| crystal | case | theory | remark | C_Q(²H) [MHz] | quadrupole asymmetry parameter η |
|---|---|---|---|---|---|
| low-density amorphous InGaZnO₄ (5.53 g/cm³) | H atom (neighbours In at 1.73 Å (which has 4 O); nearest O at 2.27 and 2.79 Å) at an O vacancy holding one H (charge +1; as H on metal; the missing O was bonded to 3 Ga and 1 Zn; nearest metals Ga at 2.1 Å, Zn at 2.2 Å, Ga at 2.4 Å, Ga at 2.5 Å and Ga at 3.1 Å) | r²SCAN | such values missed their lab check, which had only other elements; a learned potential made the glass; the structure isn't a minimum in HSE06 | 0.053 | 0.05 |